Calculations on an O atom (bonded to 2 In and 1 Ga; 2.07 Å from the defect) at an O vacancy (charge +2; the missing O was bonded to 2 In and 1 Ga; nearest metals In at 1.9 Å, In at 2.5 Å, Ga at 2.7 Å, Ga at 3.4 Å and In at 3.8 Å) in a-InGaZnO4 at a low density of 4.75 g/cm³ with r2SCAN (remark: such values missed their lab check; a learned potential made the glass) yield a ¹⁷O NMR quadrupolar coupling parameter C_Q of 6.84 MHz and a quadrupolar asymmetry of 0.06.